compound  system  method  remark  isotropic ¹¹B hyperfine coupling a [MHz]  axial ¹¹B hyperfine coupling b (A∥ = a + 2b) [MHz]
c-boron nitride  Cu atom occupying a B lattice site, charge 0, spin 1, about C2v symmetry, nucleus: B with 4 N at 1.53 to 1.57 Å, 2.65 Å from the atom with the most spin, mean of 4 alike  HSE06  in a test radical the isotropic part was over 25% off the all-electron value  -5.72  0.98